Simulation summary

GaB₃N₃As [R3m, rhombohedral]
functional: DFT (r2SCAN)
remark: without LO-TO splitting
maximum zone-center phonon frequency (no LO-TO splitting): 1174 cm^-1

CdSiN₂ [R3̄m, rhombohedral]
functional: hybrid DFT (HSE06)
remark: doubtful: it includes the strain energy of another functional's geometry
formation energy per atom: 0.5 eV/atom

MgMn₃STe₃ [Amm2, orthorhombic]
functional: DFT-PBEsol
remark: not the ground state
θD from elastic constants: 183.7 K

La₄Al₄SeS [C2/m, monoclinic]
functional: DFT (r2SCAN)
mass per unit volume: 4.874 g/cm3
mean distance to the closest neighbouring atom: 2.843 Å
unit-cell parameter a: 16.15 Å
cell parameter along the b axis: 4.372 Å
cell length c: 7.569 Å
lattice parameter β (conventional cell): 98.96 °

bridgmanite (MgSiO3) [Pnma]
functional: DFT-PBEsol
lowest zone-centre optic mode frequency (negative when imaginary): 173.3 cm^-1

AlGa₂PAs₂ [I4̄m2, tetragonal], +1% uniaxial strain along [100]
functional: SevenNet-l3i5 (machine-learned potential)
atomic volume: 23 Å^3/atom

CaRuSn [P4/nmm, tetragonal]
functional: PET-OMat-S (machine-learned potential)
G_Hill: 26.16 GPa
Hill-averaged Young's modulus: 67.84 GPa
elastic stiffness coefficient c11: 123.4 GPa
elastic stiffness coefficient c12: 44.34 GPa
elastic stiffness coefficient c13: 25.96 GPa
elastic stiffness coefficient c33: 79.09 GPa

NaTaOCl₄ [C2, monoclinic], -1.6% biaxial strain in the (100) plane
functional: DFT-PBEsol
calculated smallest direct gap: 2.663 eV

Ta₃Ti₃Ge₂Si [P6̄2m, hexagonal], on the lattice of Zr3Ti3Ge2Si
functional: hybrid DFT (HSE06)
DOS within ~0.2 eV of EF: 0.465 states/eV per atom

CuAlSTe [I2₁2₁2₁, orthorhombic]
functional: DFT (r2SCAN)
unit-cell parameter a: 5.676 Å
cell parameter along the b axis: 5.689 Å
cell length c: 11.20 Å
mass per unit volume: 4.594 g/cm3
mean distance to the closest neighbouring atom: 2.389 Å
average bond length from S to its 4 closest atoms: 2.334 Å

SrCaO₂ [P4̄m2, tetragonal]
functional: MS-B86bl
atomic volume: 20 Å^3/atom

NaRhSe₂ [R3̄m, rhombohedral]
functional: TM
formation energy per atom: -0.7 eV/atom

CsZnInF₆ [P312, trigonal]
functional: DFT (r2SCAN)
low-frequency dielectric constant: 5

LaInSe₂ [Amm2, orthorhombic], on the lattice of LaInTe2
functional: DFT-PBEsol
mean distance to the closest neighbouring atom: 2.951 Å
mean distance between the Se site and its first-shell neighbors: 3.182 Å

FeB [P6̄m2, hexagonal], +0.75% biaxial strain in the (11-20) plane
functional: hybrid DFT (HSE06)
lowest zone-centre optic mode frequency (negative when imaginary): 550.6 cm^-1

NaKS [F4̄3m, cubic]
functional: DFT-PBEsol
calculated VBM–CBM gap: 2.4 eV